DFT results

Formula, Space group, System, Theory, Remark, Result
CaPdAlSi2, I-4m2, -, PBEsol, -, formation energy -0.67 eV/atom
Zn₇Pd, "Fm3̄m, #225", -, r2SCAN, -, phonon-limited resistivity at 300 K 5.6 μΩ cm
Tl₃CuSb₂Te₂, "P4̄m2, #115", -, HISS, -, density of states within about 0.2 eV of the Fermi level 0.024 states/eV per atom
Ta₅Sc, "Cmmm, #65", -, PET-MAD-S 1.6 (machine-learned potential), -, formation energy 0.08 eV/atom
In₄BP₄As, "I4̄m2, #119", under 1 GPa pressure, HSE06, -, calculated band gap 0.75 eV
ordered Cd₀.₅Hg₀.₅S, "P3m1, #156", -, PET-OMat-S (machine-learned potential), -, mean lattice thermal conductivity at 300 K 2.391 W/(m K); lattice thermal conductivity across the c axis at 300 K 2.613 W/(m K); lattice thermal conductivity along the c axis at 300 K 1.947 W/(m K); mean lattice thermal conductivity at 300 K with a single isotope of each element 2.422 W/(m K)
Al₆Ga₃Zr₂Hf, "Fmmm, #69", -, MS-PBEl, doubtful: the cell isn't fully relaxed, density of states within about 0.4 eV of the Fermi level 0.319 states/eV per atom; energy of mixing from HfGaAl2 and ZrGaAl2 in the I4/mmm structure 0.367 meV/atom
HgLiI₃, "C2/m, #12", -, rVV10, -, formation energy -0.93 eV/atom
Au₃Rb₂KCs₃F₃, "Cm, #8", -, PET-MAD-S 1.6 (machine-learned potential), without LO-TO splitting, highest zone-center phonon frequency 201 cm-1
AuNaF₄, "I4/mcm, #140", -, HSE06, -, lowest optical phonon at the zone centre (negative if imaginary) 50.83 cm⁻¹
Cu₂Au₂Ba₃As₄, "P3̄m1, #164", -, TPSS, doubtful: it includes the strain energy of another functional's geometry, formation energy -0.64 eV/atom
AgCd2InSe2S2, Fmm2, on the lattice of NaCd2InSe2S2, rMS-RPBEl, -, calculated smallest direct gap 0.611 eV
wurtzite CdSe, P63mc, +0.8% biaxial strain in the (11-20) plane, Stillinger-Weber (force field), -, "energy relative to the unstrained cell 1.185 meV/atom; mean in-plane stress, positive in tension 0.850 GPa"
RhNb, "P4/mmm, #123", biaxially strained by +0.8% in the (100) plane, r2SCAN, without LO-TO splitting, highest zone-center phonon frequency 213 cm-1
MgAl2HfN4, P2/m, -, PBEsol, -, bulk modulus 230 GPa
half-Heusler SnPdZr, -, -, SCAN0, -, calculated band gap 1.48 eV
magnetite (Fe₃O₄), "Fd3̄m, #227", under 10 GPa pressure, r2SCAN+rVV10, -, density of states within about 0.4 eV of the Fermi level 0.432 states/eV per atom; spin polarisation near the Fermi level -99.16 %
In₂Au, "Fm3̄m, #225", -, PBEsol, without LO-TO splitting, highest zone-center phonon frequency 120 cm-1
Ni₄CdSc, "F4̄3m, #216", +2% axial strain along [001] at fixed cross-section, PBEsol, without LO-TO splitting, highest zone-center phonon frequency 339 cm-1
HfCu₂Se₃, "P2₁/m, #11", -, HSE06, -, calculated smallest direct gap 1.287 eV
Ni₂SiO₄, "Fd3̄m, #227", biaxially strained by -1.6% in the (110) plane, r2SCAN, -, lowest optical phonon at the zone centre (negative if imaginary) 166.3 cm⁻¹
ordered Mg₀.₂₅Zn₀.₇₅S₀.₅Te₀.₅, "R3m, #160", -, PET-OMAD-S (machine-learned potential), -, bulk modulus 53 GPa
InRb₃H₆, "Fm3̄m, #225", constrained to the Rb₃RhH₆ lattice, PBEsol, without LO-TO splitting, highest zone-center phonon frequency 1653 cm-1
KIn2F7, Cmmm, -, LDA, doubtful: it includes the strain energy of another functional's geometry, formation energy -2.81 eV/atom